Calculated properties

## ZnMg5O6 (P31m)
SevenNet-l3i5 (machine-learned potential) results
heat of formation: -2.43 eV/atom

## VS2, neutral sulfur vacancy in a sheet, 36-atom cell, V-rich
PBEsol results
formation energy E_f: -0.09 eV

## Cu2WS4, As substituting for S in a sheet, 25% As
HSE03 results
remark: doubtful
vacuum work function: 5.90 eV

## GaN, neutral gallium self-interstitial, under +0.75% of biaxial strain in the (0001) plane, 36-atom cell
LDA results
computed widest gap in the density of states around EF: 0.966 eV
computed gap between the highest occupied and lowest unoccupied levels: 0.000 eV
experiment: undoped GaN (hexagonal, P63mc): band gap 3.5 eV (0 K)

## L12 Au3Pt, nickel replacing platinum, 1 in 8
PBEsol results
substitutional energy: 0.21 eV

## CsCl-type AlRu
PBEsol results
bulk modulus B: 220 GPa
experiment: bulk modulus 208 GPa

## WN (P63/mmc), neutral tungsten vacancy (site 2 of 2), 32-atom cell, W-rich
PET-OMAD-S (machine-learned potential) results
formation energy E_f: -1.56 eV

## ilmenite NiTiO3 (R-3), (0001) surface, 18.4 Å film
PBEsol results
maximum local spin moment: 1.530 μ_B

## WNbS2Se2 (P-6m2)
r²SCAN results
remark: doubtful
density of states N(E) averaged over approximately EF ± 0.4 eV: 0.361 states/eV per atom

## WNbS3Se (P3m1)
r²SCAN results
remark: doubtful
density of states N(E) averaged over approximately EF ± 0.4 eV: 0.376 states/eV per atom

## MnCdSSe (R3m)
PBEsol results
remark: not the ground state
heat of formation: -0.38 eV/atom

## NiCrTe2 (P-3m1), (11-20) face, 4.0 Å film
r²SCAN results
remark: doubtful
vacuum work function: 4.86 eV

## ordered Mg0.375Cd0.625Se0.25Te0.75 (R3m), neutral cadmium vacancy (site 5 of 5), 48-atom cell, from the pure elements
LDA results
formation energy E_f: 3.20 eV

## InGaAsBi (R3m), Zn substituting for In, 1 in 7
r²SCAN+rVV10 results
substitutional energy: 0.31 eV

## CsO3Cl (Pmn21), (100) surface, 6.6 Å film
PW91 results
remark: doubtful: it includes the strain energy of another functional's geometry
surface energy: 0.20 J m-2

## ordered HgS0.5Se0.25Te0.25 (Cm), (010) face, 10.8 Å film
LDA results
ionization energy: 5.32 eV

## Al3Cu (C2/m), neutral aluminum-on-copper antisite defect, 48-atom cell, Cu-rich
r²SCAN results
remark: doubtful
formation energy E_f: 0.25 eV

## ZrSeTe (P3m1), atomically thin sheet, 2 layers
LDA results
density of states N(E) averaged over approximately EF ± 0.2 eV: 0.248 states/eV per atom

## HfZrCN (R3m), Pb substituting for Zr, 25% Pb
r²SCAN results
density of states N(E) averaged over approximately EF ± 0.4 eV: 0.244 states/eV per atom

## ZrSSe (P3m1), neutral Se vacancy, 27-atom cell, from the pure elements
PET-OMat-S (machine-learned potential) results
remark: doubtful: it includes the strain energy of another functional's geometry
formation energy E_f: 2.31 eV

## ordered KO3Br0.5Cl0.5 (R3m), neutral chlorine vacancy, 70-atom cell
r²SCAN+rVV10 results
net spin magnetization integrated over the cell: 1 μ_B
maximum local spin moment: 0.298 μ_B

## MgZn2O3 (Cm)
PBE+D3 results
heat of formation: -2.01 eV/atom

## hexagonal GaInO3 (P63/mmc), (10-10) face, 5.8 Å film
PBEsol results
surface energy: 0.90 J m-2

## pyrite-type Bi2Pt, neutral platinum vacancy, 24-atom cell, Bi-rich
RPBE results
remark: doubtful: it includes the strain energy of another functional's geometry
formation energy E_f: 0.64 eV

## rock-salt RbBr, (110) face, 7.3 Å film
PBEsol results
ionization energy: 5.33 eV

## TaCsTe3 (P63/mmc)
r²SCAN results
lattice parameter a: 8.242 Å
unit cell dimension c: 6.365 Å

## MnKCsH6 (F-43m)
MACE-MPA-0 (machine-learned potential) results
remark: without LO-TO splitting
ω_max(Γ): 1672 1/cm

## hP12-WB2 (P63/mmc), neutral boron vacancy (site 3 of 3), 48-atom cell, B-rich
SevenNet-0 (machine-learned potential) results
formation energy E_f: 0.20 eV

## ordered Zr0.25Ti0.75O2 (Cmmm), neutral titanium vacancy (site 2 of 2), 24-atom cell
PBEsol results
remark: doubtful: the moment doesn't fit the electron count, so bands are partly filled on this k-mesh
net spin magnetization integrated over the cell: 3.645 μ_B
maximum local spin moment: 0.740 μ_B

## MoSeTe (P-3m1), atomically thin sheet, 1 layer
LDA results
remark: doubtful
electron affinity (EA): 3.68 eV

## PdCoFe2 (P4/mmm)
EAM (force field) results
remark: without LO-TO splitting
ω_max(Γ): 283 1/cm

## NaCl-type InTe, (001) face, 9.2 Å film
PBEsol results
average nearest-neighbour interatomic distance: 3.048 Å
film thickness measured between the outermost atomic centers: 6.498 Å
minimum interatomic distance: 3.020 Å